Calculated properties

At the r²SCAN on HSE06 geometries level, C on O's site next to Sr on Hf's site in HfZrO4 (space group Pc) (polar orthorhombic phase, Hf and Zr in alternate (001) planes, charge +1, spin 1/2, on the O site with 2 Hf and 2 Zr at a mean 2.19 Å, about C1 symmetry, nucleus: Sr with 7 O at 2.26 to 3.08 Å, part of the defect, 3.13 Å from the atom with the most spin) (remark: this charge is never the stable one; the isotropic part lacks core polarization) shows an isotropic ⁸⁷Sr hyperfine coupling a of 1.03 MHz and an axial ⁸⁷Sr hyperfine coupling b (A∥ = a + 2b) of -0.08 MHz.